Calculated properties

According to DFT (r2SCAN), a (111)-oriented film of PtNi3 (roughly 8 Å in thickness, outermost Pt sites occupied by Mn) has a net magnetic moment μ of 1.10 μ_B/atom.

According to DFT (PBEsol), the neutral cobalt self-interstitial (Co_i) in β-Co (27 atoms/cell) has a largest displacement magnitude among host-lattice atoms of 0.941 Å.

At the DFT (PBE) level, a (100) film of Cu3In2AlO6 (about 14 Å thick (on the ordered crystal's own axes), with Se for the outermost O) shows an ionisation energy of 4.96 eV.

At the DFT (PBEsol) level, the (100) surface of Rb5Sr2Bi3 (I4/mmm) (5.9 Å film) shows a mean nearest-neighbor separation of 3.532 Å, an extent of the slab's atomic coordinates along the surface normal of 9.015 Å and a shortest interatomic distance d_min of 3.309 Å.

According to DFT (PBEsol), a neutral platinum-on-palladium antisite (Pt_Pd) in monoclinic Pt3PdGeSi3 (Pm) (vs. pure elements, 32 atoms/cell) has a defect formation enthalpy ΔHf of -0.15 eV.

According to DFT-LDA, a neutral strontium monovacancy (V_Sr) (site 2 of 2) in trigonal Sr3ZrTi2O9 (P-3m1) (vs. pure elements, 30 atoms/cell) has a defect formation enthalpy ΔHf of 9.27 eV.

According to DFT (PBEsol), the (11-20) surface of rhombohedral Zn2PI (R3m) (6.0 Å thick film) has a mean nearest-neighbor separation of 2.350 Å, an extent of the slab's atomic coordinates along the surface normal of 4.456 Å and a shortest interatomic distance d_min of 2.230 Å.

According to DFT (PBEsol), a neutral Ga vacancy in InGaNAs (P3m1) (36-atom cell) has an electronic DOS in a window of about ±0.4 eV centered on the Fermi energy of 0.161 states/eV per atom.